Computed values

When N on C's site with added H near the interface of nitrided SiO2 on the polar faces of 4H-SiC (nitrided SiO2/4H-SiC interface 1 (Si face, (0001)), 3.8 Å into the 4H-SiC) is calculated with DFT-HSE06 (remark: one site in one model), the net spin moment (charge state 0) is 0.00 μB.
We ran DFT-HSE06 on a Si dangling bond (backed by three Si) with added CH3 near the interface of SiO2 on Si0.75Ge0.25(001) strained to Si (z = 0.8 Å into Si0.75Ge0.25, with z = 0 at interface 2) (remark: one site in one model; its depth differs with its charge) and found that its net spin moment (charge state 0) is 0.00 μB.
When an As vacancy near the interface of HfO2 on GaAs(110) (5.0 Å into the GaAs from interface 1, the upper (110) face of GaAs against HfO2, at a site bonded to 4 Ga) is calculated with DFT-HSE06 (remark: one site in one model), the net spin moment (charge state 0) is 1 μB, the shortest distance across the vacancy, Ga-Ga (charge state 0) is 2.80 Å and the largest Hirshfeld spin of one atom, on Ga (charge state 0) is 0.32 μB.
We ran DFT-HSE06 on interstitial C near the interface of Al2O3 on 4H-SiC(0001) (1.0 Å into the amorphous Al2O3 from interface 1, the Si face, (0001), of 4H-SiC against Al2O3, bonded to 1 O + 1 Si at charge +2, bonded to 1 Al + 1 H + 1 O + 1 Si at charge -2) (remark: one site in one model) and found that its net spin moment (charge state +2) is 0.00 μB, its length of the C atom's shortest bond, to O (charge state +2) is 1.113 Å and its intrinsic atomic orbital (IAO) charge of the C atom (charge state +2) is 0.34 e.
We ran DFT-HSE06 on fluorine substituting for sulfur in a free-standing 2H Janus MoSSe single layer (remark: such sites, shapes and spins missed their lab check) and found that its net spin moment (charge +1) is 0.0 μB, its distance from the F atom to its nearest neighbour, Mo (charge +1) is 2.21 Å, its Bader charge of the F atom (charge +1) is -0.73 e, its net spin moment (charge 0) is 1 μB, its distance from the F atom to its nearest neighbour, Mo (charge 0) is 2.14 Å and its Bader charge of the F atom (charge 0) is -0.74 e.
When V_O+NH near the interface of amorphous HfO2 on amorphous In2O3 (a-HfO2 side of interface 1, d = 0.0 Å) is calculated with DFT-HSE06 (remark: one site in one model; the passivant doesn't stay bonded at the defect; the defect moves or rebonds away from this site; its depth differs with its charge), the net spin moment (charge state +6) is 0.00 μB.
We ran DFT-HSE06 on C replacing O, plus added F, near the interface of an amorphous HfO2 layer on amorphous InGaZnO4 (a-InGaZnO4 side of interface 1, d = 3.1 Å) (remark: one site in one model) and found that its net spin moment (charge state +5) is 0.00 μB.
When an As-vacancy defect near the interface of pseudomorphically strained Al0.25Ga0.75As on GaAs(001) (6.4-Å depth into GaAs relative to interface 1, bonded to 4 Ga atoms) is calculated with DFT-HSE06 (remark: one site in one model), the net spin moment (charge state +3) is 0.00 μB and the shortest distance across the vacancy, Ga-Ga (charge state +3) is 4.85 Å.